HfZr2Se3TeS2 (Cm) | r2SCAN-L (remark: doubtful: it includes the strain energy of another functional's geometry) | enthalpy of formation: -1.49 eV/atom
(010) orthorhombic Sc$_6$Au$_5$Ag surface (Cmmm, orthorhombic), 21.5 Å slab | HSEsol | calculated band-gap energy: 0.00 eV
(010) orthorhombic YCuO$_3$ surface (Pbcm, orthorhombic), 12.1 Å slab | HSE06 | calculated lowest direct band-gap energy E$_{dir}$: 2.472 eV
(101) tetragonal Ba$_3$In$_2$O$_4$S$_2$ surface (I4/mmm, tetragonal), 12.7 Å slab | r2SCAN+D3(BJ)-ATM | calculated band-gap energy: 0.76 eV
ScPtZn (Cmcm), neutral Pt-on-Sc antisite, 36-atom cell, from the pure elements | r2SCAN | defect formation energy: 2.09 eV
Hf5CuZn4 (P4/mmm) | r2SCAN+SOC | density of states within about 0.4 eV of the Fermi energy: 0.624 states/eV per atom
orthorhombic Sc$_2$ZnAl$_3$ (Pmm2, orthorhombic), neutral Va$_\text{Sc}$ (next to 10 Al, 2 Sc and 2 Zn), 36-atom supercell, elemental reference states | SevenNet-l3i5 (machine-learned potential) | defect formation energy: 2.59 eV
(001) monoclinic Si surface (C2/m, monoclinic), hydrogen-terminated film, 12.5 Å thick | HSE06 | calculated band-gap energy: 1.22 eV [lab value: bulk Si (phase not stated): band gap 1.12 eV (298 K, indirect, bulk)]
triclinic Au$_5$Ga$_2$Sn$_2$ (P-1, triclinic) | r2SCAN | a: 3.861 Å | cell length b: 6.924 Å | c-axis lattice parameter: 7.304 Å | mass density: 12.47 g/cm^3 | average nearest-neighbor distance ⟨d$_{NN}$⟩: 2.654 Å | mean separation ⟨d⟩ between tin and its 7 closest neighbors: 2.917 Å
monoclinic GaAlTe$_3$ (Cc, monoclinic) | PBEsol | m$_h$* (harmonic average over directions): 0.257 m_e | Voigt–Reuss–Hill shear modulus: 17.31 GPa | E$_{Hill}$: 43.10 GPa | Poisson's ratio (Voigt–Reuss–Hill average): 0.245 | longitudinal sound velocity v$_l$ (polycrystalline): 3.144 km s⁻¹
cubic NaCdAs (F-43m, cubic) | HSE06 | calculated band-gap energy: 0.21 eV
(110) tetragonal Ca$_2$LaY surface (P4mm, tetragonal), 5.3 Å slab | HSE06 (remark: doubtful: it includes the strain energy of another functional's geometry) | E$_{surf}$: 0.62 J/m^2